DFT results

Formula, Symmetry, Functional, Result
Cr₈O₂₁, P-1, r²SCAN+U, band gap pressure coefficient -40.1 meV/GPa; computed derivative of the band gap with respect to ln V 0.98 eV; computed slope of the minimum direct gap vs. ln(V/V0) 1.13 eV; logarithmic derivative of the magnetic moment with respect to volume 0.05; modulus of hydrostatic compression 24.4 GPa
La₂PdAuZn₄, Amm2, r²SCAN, 5d-projected local density of states at the Fermi level per eV per lanthanum atom 0.93; 4f-projected local density of states at the Fermi level per eV per lanthanum atom 0.12; 4d-projected local density of states at the Fermi level per eV per palladium atom 0.12; 5d-projected local density of states at the Fermi level per eV per gold atom 0.056; 3d-projected local density of states at the Fermi level per eV per zinc atom 0.008
C₁₀H₈CdCl₄N₂, P2₁/c, r²SCAN+rVV10, computed min. direct gap 3.97 eV
Zr₃BBi, Cmcm, r²SCAN, absorptive part of the interband relative permittivity at 0.5 eV 35; absorptive part of the interband relative permittivity at 0.75 eV 21; absorptive part of the interband relative permittivity at 1 eV 19; absorptive part of the interband relative permittivity at 1.25 eV 21; absorptive part of the interband relative permittivity at 1.5 eV 22; absorptive part of the interband relative permittivity at 2 eV 19
MgNbFe₄, F-43m, r²SCAN, C11 238 GPa; C12 96.8 GPa; C44 102 GPa
Li₂HfTiPd₂In₂, P-4m2, r²SCAN, E_f -0.54 eV per atom
Sc3Au4Zn2, C2/m, r²SCAN, volume 18.2 Å3/atom
Na₂ZrSi₄O₁₁, C2/c, r²SCAN, conduction-band density-of-states effective mass 0.63 m₀; effective density of states in the conduction band at 300 K 1.3e+19 cm⁻³; energy of the next conduction band above the lowest one 0.34 eV; mh 5.6 m₀; mdh* 5.8 m₀; valence band effective density of states Nv at 300 K 3.5e+20 cm⁻³
Ca₂Pd₆B, P4/mmm, r²SCAN, unscreened intraband plasma energy 3.42 eV; lowest bare plasma energy over all polarisations 3.35 eV; Q_LSP (−ε′/ε″) at 633 nm 0.04; solar-weighted absorptance of an optically thick sample 44 %; daylight transmission at 10 nm thickness 23 %; spectral width of the indefinite-permittivity range 0.00 eV
Ca₂ScMoO₆, P2₁/c, r²SCAN+U, EFG tensor eigenvalue Vzz for Ca -2.55 ×10²¹ V/m²; ηQ(Ca) 0.34; magnitude of the Ca quadrupole coupling constant 2.52 MHz; highest NQR transition frequency for Ca 0.533 MHz; EFG tensor eigenvalue Vzz for Sc 3.15 ×10²¹ V/m²; ηQ(Sc) 0.29
potassium tetracyanoplatinate(II), Pccn, r²SCAN, mean atoms-in-molecules (AIM) charge on K 0.89 e; mean atoms-in-molecules (AIM) charge on Pt 0.64 e; mean atoms-in-molecules (AIM) charge on C 0.86 e; mean atoms-in-molecules (AIM) charge on N -1.47 e
KAgCl2, Cmcm, r²SCAN+rVV10, conduction-band density-of-states effective mass 0.43 m₀; effective density of states in the conduction band at 300 K 7.1e+18 cm⁻³; energy of the next conduction band above the lowest one 2.12 eV; mh 1.5 m₀; mdh* 2.0 m₀; valence band effective density of states Nv at 300 K 7.1e+19 cm⁻³